Calculated properties

- Zr3WRu2Si3 (Amm2, No. 38), (010) surface plane, 11.8 Å thick film: PBE calculated band gap 0.0 eV
- KRbAu2 (Fm-3m, No. 225), (110) surface plane, 8.7 Å thick film: PBE electron affinity 2.9 eV
- indium sulfide (R-3m, No. 166), ultrathin sheet, 3L: r²SCAN+D4 calculated band gap 1.2 eV [measured: bulk In2S3 (β, I41/amd): band gap 2.0 eV]
- CrTiHfN3 (Imm2, No. 44), (010) surface plane, 4.3 Å thick film: vdW-DF-cx (remark: doubtful: it includes the strain energy of another functional's geometry) surface energy 1.7 J/m²
- HfZrSi2S2 (Imma, No. 74): RPBE energy of mixing from ZrSiS and HfSiS in the P4/nmm structure -0.225 meV/atom
- arsenic triselenide (R-3m, No. 166), ultrathin sheet, layer number N = 1: PBE+D3 cleavage energy 0.3 J/m²
- SnO2 (P3121), (10-10) surface, 10.6 Å film: RPBE ionization potential 7.3 eV [measured: SnO2 (P42/mnm): ionisation energy 8.6 eV]
- L10 NiFe (P4/mmm, No. 123), (110) surface plane, 8.7 Å thick film: EAM (force field) surface energy 1.9 J/m²